DFT results

Compound; Symmetry; Case; Theory; Remark; Result; experiment
CaSrF4; R-3m; (11-20) surface, 7.9 Å film; HSE06@PBE; -; calculated electronic band gap 7.6 eV; -
MoRu (11-20) surface; P-6m2; 5.5 Å slab; r²SCAN; -; density of states within about 0.2 eV of the Fermi energy 1.036 states/eV per atom; -
RuZnB4; Pmm2; (110) surface, 9.8 Å film; PBE; -; surface energy σ 0.9 J/m2; -
InAl2N3; Cmc2_1; cadmium-for-indium substitution, substitution level 1/6; LDA; -; "net spin magnetic moment per cell 1 μ_B; maximum atom-resolved spin moment 0.274 μ_B"; -
TaNbC2; C2/m; (100) surface, 11.0 Å film; PBEsol; -; surface energy σ 3.5 J/m2; -
CaLiAs (10-10) surface; P-62m; 12.4 Å slab; PBE; -; "average nearest-neighbor distance 2.780 Å; film thickness (nucleus to nucleus) 11.28 Å; shortest nearest-neighbor distance 2.658 Å"; -
hcp elemental magnesium (10-10) surface; P6_3/mmc; 16.5 Å slab; PBEsol; -; "average nearest-neighbor distance 3.123 Å; film thickness (nucleus to nucleus) 14.43 Å; shortest nearest-neighbor distance 3.115 Å"; -
GaSe (gallium monoselenide); -; mercury-for-gallium substitution in a sheet, biaxial strain ε∥ = -1%, Hg doping level 12.5%; PBE+D3(BJ); doubtful: the moment doesn't fit the electron count, so bands are partly filled on this k-mesh; "net spin magnetic moment per cell 0.750 μ_B; maximum atom-resolved spin moment 0.099 μ_B"; -
β-disodium disulfide (11-20) surface; P6_3/mmc; 9.0 Å slab; PBE; -; electron affinity χ 2.7 eV; -
ordered Hf0.5Ti0.5O2 (100) surface; C2/m; 5.1 Å slab; PBEsol; -; ionisation energy 6.2 eV; -
Ba2AlAs; -; (010) film, about 8 Å thick (on the ordered crystal's own axes), with Ga for the outermost Al; LDA; -; density of states within about 0.2 eV of the Fermi energy 0.891 states/eV per atom; -
rutile (titanium(IV) oxide); -; (110) surface plane, 6.5 Å slab; Buckingham (force field); -; surface energy σ 1.7 J/m2; TiO2 (rutile, P42/mnm): mean surface energy = 2.2 J/m² (calorimetry)